* alpha-Al2O3 in R-3c, C on Al's site next to Ge on Al's site, charge +2: DFT (r2SCAN) (remark: such values missed their lab check, which had only other elements) mean initial-state Al 2p binding energy shift of 2 atoms at 3.1 Å from the defect centre, relative to the pristine crystal 0.30 eV, mean initial-state Al 2p binding energy shift of 3 atoms at 3.8 Å from the defect centre, relative to the pristine crystal 0.98 eV